According to r2SCAN, substitutional W on the Al site at the Σ3 (111)[1-10] symmetric tilt grain boundary of CsCl-type NiAl (replacing Al at the most compressed boundary site, coverage of one solute atom per 0.57 nm²) (remark: not checked against measurements) has a segregation energy from a substitutional site in bulk NiAl (negative if bound) of 0.02 eV.